Simulation summary

compound	case	functional	result
Cl-terminated Si(100)-(2×1) (one Cl per dimer atom)	etch step (*Si)2(*SiCl)SiCl + MeOH(g) → (*Si)2(*SiCl)Si(OCH3) + HCl(g) (MeOH replacing Cl), in-plane cell area of 1.18 nm²	r²SCAN+rVV10	new Si-O bond length in the product 1.63 Å
α-cristobalite SiO$_{2}$(101) terminated by 4.9 non-geminal single silanol groups per nm²	reaction O-H* + SiMe3(NC4H8) → O-SiMe2(NC4H8)* + CH4 (first ligand exchange), surface supercell of 1.63 nm²	r²SCAN+rVV10	length of the newly formed Si-O bond in the product 1.68 Å